PBEsol+DMFT run on AsN₂Ni₄Sb₃Sr₄ in P1 finished: long-time d-shell moment in the paramagnet (maximum over sites) = 0.106 μ_B, largest unscreened (instantaneous) d-shell local moment = 1.065 μ_B, ratio of the quasiparticle effective mass to the band mass = 1.263
r²SCAN run on Al₄IrNiRh in Amm2 finished: unit cell dimension a = 4.165 Å, cell parameter along the b axis = 5.713 Å, c lattice constant = 8.384 Å, crystal density = 7.687 g/cm3, nearest-neighbor distance averaged over all atoms = 2.509 Å, average distance between Ni and its 12 nearest neighbours = 2.641 Å
LDA run on Ca₄GeSi₃Sr₄ in I4mm (remark: doubtful: it includes the strain energy of another functional's geometry) finished: formation energy per atom = -0.48 eV per atom
WC run on Ga₂NbTa₂ in P4/mbm finished: D(E) averaged from about 0.2 eV below to about 0.2 eV above EF = 0.355 states/eV per atom